r²SCAN on r²SCAN+rVV10 geometries predicts that a surface Ti atom (bonded to 5 O, and to C of the adsorbate; 0.9 Å below the adsorbate-free surface's top heavy atom) beside the adsorbed product of the step InMe3 → InMe2* + Me* on pristine rutile TiO2(110) (coverage 0.87 per nm²) (remark: the product may have lower forms; less sure, as electrons probably drifted into a level that the hole pulls down) has a Bader charge on Ti in the core-hole state, including the charge of the hole of 1.98 e.